DFT results

compound; space group; system; functional; formation enthalpy [eV]
CdZn2O3; Cmc21; neutral Zn vacancy, Zn-rich; r²SCAN+rVV10; 6.28
Gd3YO6; R-3; neutral O vacancy, O-rich; r²SCAN; 6.81
NaBiO2; C2/c; neutral O vacancy, O-rich; r²SCAN; 3.45
La2ScGaO6; P21/c; neutral O vacancy, under oxygen-rich conditions; r²SCAN; 6.09
Ag2CdGeS4; Pna21; neutral S vacancy, under sulfur-rich conditions; r²SCAN; 1.94
Cd2SiO4; Pnma; neutral O vacancy, under oxygen-rich conditions; r²SCAN; 4.77
Fe5Co4Ge; C2/m; neutral Co vacancy, under cobalt-rich conditions; r²SCAN; 1.56
ilmenite LiNbO3; -; neutral O vacancy, under oxygen-rich conditions; r²SCAN; 5.82